Simulation summary

HSE06 gives the point defect Ir_{Ti} in rutile TiO2 in No. 136 (M_tot = 2 μ_B at q = +3, M_tot = 3 μ_B at q = +2) (remark: the spin is unsure; depends on the cell's size; such barriers missed their lab check, and real ones can be far lower) a classical capture barrier from the configuration-coordinate curves (electron capture at charge +3) of 2.25 eV and a Marcus capture barrier (electron capture at charge +3) of 2.31 eV.
HSE06 gives the point defect Al_{Y} in cubic Y2O3 (Y site surrounded by 6 O atoms averaging 2.28 Å away, m_tot(q = 0) = 0 μB, m_tot(q = -1) = 1 μB) (remark: such barriers missed their lab check, and real ones can be far lower) a classical capture barrier from the configuration-coordinate curves (electron capture at charge 0) of 0.14 eV.
HSE06 predicts that the V_{Zn}-Mg_{Zn} complex in monoclinic InGaZnO4 in No. 10 (no cation disorder, net spin moment per supercell 1 μB in charge state -1 and 0 μB in charge state -2) (remark: one charge is never the lowest (negative U); the carrier changes its orbital on the way; such barriers missed their lab check, and real ones can be far lower) has a classical capture barrier from the configuration-coordinate curves (electron capture at charge -1) of 0.04 eV, a Marcus capture barrier (electron capture at charge -1) of 0.13 eV and a Marcus capture barrier (hole capture at charge -2) of 0.00 eV.
HISS predicts that the point defect Cl_{C} in 3C-SiC (M_tot = 1 μ_B at q = +2, M_tot = 0 μ_B at q = +1) (remark: such barriers missed their lab check, and real ones can be far lower) has a classical capture barrier from the configuration-coordinate curves (electron capture at charge +2) of 0.29 eV and a Marcus capture barrier (electron capture at charge +2) of 0.27 eV.
HISS gives the H_{i}-In_{Hf} complex in monoclinic HfO2 (spin-polarized, total moment 1 μB at charge state -1 and 0 μB at charge state -2, not the lowest-energy structure but a metastable one at charge state -1) (remark: one charge is never the lowest (negative U); the pair isn't bound at some charges; the host also self-traps holes; such barriers missed their lab check, and real ones can be far lower) a classical capture barrier from the configuration-coordinate curves (hole capture at charge -2) of 0.69 eV and a Marcus capture barrier (hole capture at charge -2) of 0.23 eV.
HISS predicts that Hg on Ti's site in tetragonal SrTiO3 in I4/mcm (net spin 0 μB at charge 0 and 1 μB at charge -1, in a metastable form at charge 0) (remark: one charge is never the lowest (negative U); depends on the cell's size; may include a distortion of the host itself; such barriers missed their lab check, and real ones can be far lower) has a classical capture barrier from the configuration-coordinate curves (electron capture at charge 0) of 0.27 eV, a Marcus capture barrier (electron capture at charge 0) of 0.34 eV, a classical capture barrier from the configuration-coordinate curves (hole capture at charge -1) of 0.01 eV and a Marcus capture barrier (hole capture at charge -1) of 0.00 eV.
DD-r²SCAN predicts that the point defect Mn_{Mg} in rock-salt MgO (M_tot = 4 μ_B at q = +1, M_tot = 5 μ_B at q = 0) (remark: from an extrapolated curve; such barriers missed their lab check, and real ones can be far lower) has a classical capture barrier from the configuration-coordinate curves (hole capture at charge 0) of 0.53 eV.
DD-r²SCAN predicts that N on Si's site next to interstitial O in diamond cubic Si in Fd-3m (net spin 0 μB at charge +1 and 1 μB at charge 0) (remark: one vibration describes it poorly; such barriers missed their lab check, and real ones can be far lower) has a classical capture barrier from the configuration-coordinate curves (hole capture at charge 0) of 0.03 eV.
DD-r²SCAN predicts that Br on O's site in bixbyite In2O3 in Ia-3 (net spin 0 μB at charge +3 and 1 μB at charge +2) (remark: the host also self-traps holes; such barriers missed their lab check, and real ones can be far lower) has a classical capture barrier from the configuration-coordinate curves (hole capture at charge +2) of 0.33 eV.
HISS gives the V_{O}-Mg_{Hf} complex in ordered Hf0.5Zr0.5O2 in No. 7 (at an O site coordinated by 2 Hf and 2 Zr (mean distance 2.19 Å), magnetic moment 1 μB in charge state -1 and 0 μB in charge state -2, metastable configuration in charge state -1) (remark: such barriers missed their lab check, and real ones can be far lower) a classical capture barrier from the configuration-coordinate curves (electron capture at charge -1) of 0.08 eV and a Marcus capture barrier (electron capture at charge -1) of 0.06 eV.
HISS predicts that interstitial Mo in alpha-Al2O3 in R-3c (net spin 1 μB at charge +5 and 2 μB at charge +4) (remark: the same atoms are lower as another defect; an unsure charge correction; such barriers missed their lab check, and real ones can be far lower) has a classical capture barrier from the configuration-coordinate curves (hole capture at charge +4) of 0.02 eV and a Marcus capture barrier (hole capture at charge +4) of 0.02 eV.
r²SCAN predicts that S on O's site next to a vacancy of O in beta-Ga2O3 in C2/m (on the O site with 3 Ga neighbours at a mean 1.91 Å and the O site with 3 Ga neighbours at a mean 1.87 Å, net spin 1 μB at charge +1 and 0 μB at charge 0, in a metastable form at charge +1) (remark: one charge is never the lowest (negative U); such barriers missed their lab check, and real ones can be far lower) has a classical capture barrier from the configuration-coordinate curves (electron capture at charge +1) of 0.12 eV and a Marcus capture barrier (electron capture at charge +1) of 0.18 eV.
DD-r²SCAN gives Sc on Al's site next to interstitial H in wurtzite AlN in P63mc (net spin 1 μB at charge 0 and 0 μB at charge -1) (remark: one charge is never the lowest (negative U); such barriers missed their lab check, and real ones can be far lower) a classical capture barrier from the configuration-coordinate curves (electron capture at charge 0) of 1.23 eV, a Marcus capture barrier (electron capture at charge 0) of 1.60 eV, a classical capture barrier from the configuration-coordinate curves (hole capture at charge -1) of 0.91 eV and a Marcus capture barrier (hole capture at charge -1) of 0.32 eV.
HISS predicts that the Ge_{Si}-B_{Si} complex in alpha-quartz SiO2 in No. 154 (spin-polarized, total moment 1 μB at charge state -2 and 0 μB at charge state -3, not the lowest-energy structure but a metastable one at charge state -2) (remark: it has rearranged away from the named sites; one charge is never the lowest (negative U); the pair isn't bound at some charges; an unsure charge correction; such barriers missed their lab check, and real ones can be far lower) has a classical capture barrier from the configuration-coordinate curves (electron capture at charge -2) of 0.26 eV and a Marcus capture barrier (electron capture at charge -2) of 0.32 eV.
HSE06 predicts that Ni on La's site in hexagonal La2O3 in P-3m1 (net spin 2 μB at charge -1 and 1 μB at charge -2, in a metastable form at charge -1) (remark: it has rearranged away from the named sites; the host also self-traps holes; such barriers missed their lab check, and real ones can be far lower) has a classical capture barrier from the configuration-coordinate curves (hole capture at charge -2) of 1.06 eV and a Marcus capture barrier (hole capture at charge -2) of 0.92 eV.
r²SCAN predicts that the P_{Si}-P_{Si} complex in beta-Si3N4 in No. 176 (spin-polarized, total moment 1 μB at charge state +1 and 0 μB at charge state 0, not the lowest-energy structure but a metastable one at charge state +1) (remark: it has rearranged away from the named sites; one charge is never the lowest (negative U); from an extrapolated curve; such barriers missed their lab check, and real ones can be far lower) has a classical capture barrier from the configuration-coordinate curves (electron capture at charge +1) of 0.93 eV.
DD-r²SCAN gives the V_{Ga}-Si_{Ga} complex in wurtzite GaN (M_tot = 1 μ_B at q = +1, M_tot = 2 μ_B at q = 0) (remark: the spin is unsure; may be a broken-symmetry spin state; the carrier changes its orbital on the way; such barriers missed their lab check, and real ones can be far lower) a classical capture barrier from the configuration-coordinate curves (hole capture at charge 0) of 0.17 eV and a Marcus capture barrier (hole capture at charge 0) of 0.18 eV.
DD-r²SCAN predicts that the point defect La_{Zr} in monoclinic ZrO2 in No. 14 (M_tot = 2 μ_B at q = +1, M_tot = 1 μ_B at q = 0) (remark: the same atoms are lower as another defect; from an extrapolated curve; such barriers missed their lab check, and real ones can be far lower) has a classical capture barrier from the configuration-coordinate curves (electron capture at charge +1) of 2.30 eV.
HISS gives the point defect Cu_{Hf} in tetragonal HfSiO4 in No. 141 (M_tot = 4 μ_B at q = +1, M_tot = 3 μ_B at q = 0) (remark: the same atoms are lower as another defect; the spin is unsure; a lower electronic state was found; a real capture probably passes through an excited state; such barriers missed their lab check, and real ones can be far lower) a classical capture barrier from the configuration-coordinate curves (hole capture at charge 0) of 0.02 eV and a Marcus capture barrier (hole capture at charge 0) of 0.02 eV.
DD-r²SCAN predicts that Pb on Zn's site in zinc-blende ZnS in F-43m (net spin 0 μB at charge +2 and 1 μB at charge +1) (remark: such barriers missed their lab check, and real ones can be far lower) has a classical capture barrier from the configuration-coordinate curves (hole capture at charge +1) of 0.05 eV and a Marcus capture barrier (hole capture at charge +1) of 0.03 eV.
HSE06 predicts that vanadium replacing Ge in rutile GeO2 (M_tot = 0 μ_B at q = +1, M_tot = 1 μ_B at q = 0) (remark: such barriers missed their lab check, and real ones can be far lower) has a classical capture barrier from the configuration-coordinate curves (electron capture at charge +1) of 0.76 eV, a Marcus capture barrier (electron capture at charge +1) of 1.16 eV, a classical capture barrier from the configuration-coordinate curves (hole capture at charge 0) of 0.00 eV and a Marcus capture barrier (hole capture at charge 0) of 0.01 eV.
HSE06 gives the point defect Pd_{In} in zinc-blende InP (M_tot = 2 μ_B at q = +1, M_tot = 3 μ_B at q = 0) (remark: the same atoms are lower as another defect; the spin is unsure; such barriers missed their lab check, and real ones can be far lower) a classical capture barrier from the configuration-coordinate curves (electron capture at charge +1) of 1.68 eV and a Marcus capture barrier (hole capture at charge 0) of 0.00 eV.
r²SCAN predicts that the Bi_{Ge}-As_{Ge} complex in diamond-cubic Ge (M_tot = 1 μ_B at q = +1, M_tot = 0 μ_B at q = 0) (remark: one charge is never the lowest (negative U); it has rearranged away from the named sites; one vibration describes it poorly; from an extrapolated curve; such barriers missed their lab check, and real ones can be far lower) has a classical capture barrier from the configuration-coordinate curves (electron capture at charge +1) of 0.05 eV, a Marcus capture barrier (electron capture at charge +1) of 0.02 eV and a Marcus capture barrier (hole capture at charge 0) of 0.11 eV.